First-principles data

- L12 AuPd3: DFT (PBEsol) bulk modulus 198 GPa